Crystal, Symmetry, Case, Functional, Remark, Result
gas-phase reaction between WOF4 and BCl3 yielding the addition product W(BCl2O)ClF4, -, -, ωB97M-V//ωB97X-D3(BJ), not checked against measurements, "activation enthalpy at 298 K (from separated reactants, singlet path) 49.5 kJ/mol"
gas-phase reaction PtF6 + HBr → PtBrF5 + HF, -, -, r²SCAN-D4//ωB97X-D3(BJ), the same calculation in ωB97M-V missed its lab check on transition metals' reaction enthalpies; strong spin-orbit coupling is left out, reaction enthalpy at 298 K -99.7 kJ/mol
monoclinic ZrO2, -, "Ag-for-Zr substitution, defect charge 0, electron spin 1/2, point symmetry ~C1", r²SCAN on HSE06 geometries, "a lower, rearranged state exists", net spin on all the Ag atoms 0.01 electrons; net spin on all the O atoms 1.03 electrons; net spin on all the Zr atoms -0.03 electrons
product complex of the gas-phase ligand exchange NiH(tmeda)Cl + AlH3 → NiH2(tmeda) + AlH2Cl, -, triplet; tmeda: tetramethylethylenediamine, ωB97X-V, -, Al-Cl distance (bond that the reaction forms) 2.17 Å; Al-Cl Mayer bond order (bond that the reaction forms) 0.95
bare a-Al2O3, -, "C atom (bonded to 3 H and C; one of 2 alike) of intact adsorbed acetylacetone (enol), areal coverage of 0.90 per square nanometer", r²SCAN+rVV10, "one small patch, and a learned potential made the glass; at best metastable, as a reacted form is lower", bond length C-H 1.09 Å; bond length C-C 1.49 Å; height above the adsorbate-free surface's top heavy atom 3.7 Å
a 3-atom Ta cluster on Rh(111), -, "lowest form found, unreacted with the surface", PBEsol, the same calculation in r2SCAN+rVV10 missed its lab check, binding energy per atom against isolated adatoms (positive if bound) -0.28 eV; energy to detach one atom as an isolated adatom -0.40 eV; energy per atom relative to the bulk metal 0.51 eV; binding energy per atom against free atoms (positive if bound) 8.43 eV
Mg-doped antipolar orthorhombic Pbca HfO2 with 6.25% Mg on the cation sites and 3.12% charge-compensating O vacancies on the O sites, -, "0% biaxial strain relative to the polar phase's (111) plane, lowest-energy orientation for this phase, one Hf30Mg2O62 SQS cell", LDA, not checked against measurements, energy relative to the polar Pca21 film -9.5 meV per formula unit
Si, Fd-3m, "cleavage through a sheet of Sb on Si sites in the (100) plane, 1.69 Sb per nm² or 1 per 4 primitive cells of the plane, neutral cell, cut between atomic planes 1.36 Å apart, with Sb on the relaxed surface after cleaving", r2SCAN, may be a surface state, depth of the highest filled level below the vacuum level (of the face with Sb) 4.92 eV
reduced-density amorphous InGaZnO4 (ρ = 5.24 g cm⁻³), -, "O atom (neighbours Zn at 1.83 Å (which has 3 O), Zn at 1.86 Å (4 O), Zn at 1.91 Å (4 O); 2.89 Å from the defect) at an O vacancy (charge +2; the missing O was bonded to 1 In, 1 Ga and 1 Zn; nearest metals Zn at 2.2 Å, Ga at 3.0 Å, Zn at 3.4 Å, In at 3.4 Å and Zn at 3.4 Å), convolved with a 1 eV broadening function, energies calibrated on the observed peak of ZnO", r²SCAN with half a core hole, not checked against measurements; a learned potential made the glass; the structure isn't a minimum in HSE06; includes a lasting rearrangement of the glass, peak cross-section of the O K-edge absorption (1st of 2 peaks) 0.94 Mb; peak cross-section of the O K-edge absorption (2nd of 2 peaks) 0.63 Mb
hydrogen interstitial (H_i) in amorphous In-Zn oxide with In:Zn = 2:1, -, "averaged over samples, EF at the CBM, relative to ½H2", r2SCAN, "a learned potential made the glass; the activation energy is too high, to judge by measurements", lowest formation energy plus long-range migration barrier (charge +1) -0.39 eV
α-cristobalite SiO2(101) slab with 4.9 single Si–OH groups per square nanometer of surface, -, "reaction Si-O-H* + SiH(NMe2)3 → Si-O-SiH(NMe2)2* + HNMe2 (next cycle's ligand exchange; following O-H* + SiCl4 → O-SiCl3* + HCl and then O-SiCl3* + H2O → O-SiCl2(OH)* + HCl and then O-SiCl2(OH)* + H2O → O-SiCl(OH)2* + HCl and then O-SiCl(OH)2* + H2O → O-Si(OH)3* + HCl; the grafted Si is bonded to one O of the surface), 1.63 nm² supercell", HSE06-D3(BJ)//r²SCAN+rVV10, -, "computed gap of the thin slab with its surface states (before the step) 7.65 eV; highest occupied level of the slab (before the step, relative to vacuum) -8.90 eV; lowest unoccupied level of the slab (before the step, relative to vacuum) -1.25 eV; computed gap of the thin slab with its surface states (after the step, with any gaseous product gone) 4.76 eV; highest occupied level of the slab (after the step, with any gaseous product gone, relative to vacuum) -6.06 eV; lowest unoccupied level of the slab (after the step, with any gaseous product gone, relative to vacuum) -1.29 eV"
the aqueous cleavage of the Si-O bond of Si(OSiH3)3-OH (a cluster model of SiO2) by water (helped by H2PO4⁻), -, "3 further explicit waters, etchant at 1 mol/L, associative path", ωB97M-V/SMD//B3LYP-D4, "this method missed its lab check; in ωB97M-V/SMD it lies below a neighboring minimum, so is no barrier from that side", "Gibbs energy of the third transition state relative to the separated reactants (H transfer, 25 °C) 54.5 kJ/mol"
gaseous Al(SH), -, name: (sulfanyl)aluminium, binary-encounter-Bethe (BEB) theory on G0W0 levels//ωB97X-D3(BJ), this method missed its lab check, peak total electron-impact ionization cross section 8.45 Å²
4H-SiC, -, "complex formed by a Si-site vacancy and O in an interstitial position, at the h site of Si, total magnetic moment 1 μ_B for q = +1 and 0 μ_B for q = 0", HISS, the same atoms are lower as another defect; the spin is unsure; may be a broken-symmetry spin state; such values missed their lab check, vertical emission energy if radiative (electron capture at charge +1) 1.38 eV; vertical photoionization energy (electron release from charge 0) 3.55 eV; vertical emission energy if radiative (hole capture at charge 0) 0.13 eV; vertical photoionization energy (hole release from charge +1) 2.30 eV
SiH4* + Cl* → SiH3* + HCl* on Si-terminated Mo3Si(110) with a Cl precoverage of 8.9 per nm², -, surface cell area 1.35 nm², optB88-vdW//rev-vdW-DF2, "the same calculation in rev-vdW-DF2 missed its lab check on clean surfaces' barriers; the layer rearranges into a higher form than its reference, and a lower one may exist; it binds differently on the clean surface", "energy of the transition state less that on the clean surface, both relative to the gas 3.23 eV"
"Mg_Ta in ε-TaN(10-11) (N termination, site depth 0.6 Å)", -, -, RPBE on rescaled rev-vdW-DF2 geometries, the same calculation in rev-vdW-DF2 missed its lab check on pure metals, "substitution energy (Mg taken from solid Mg, Ta returned to solid Ta) -0.08 eV; segregation energy (from the like site 3.7 Å deep, negative if this site is favored) -1.23 eV"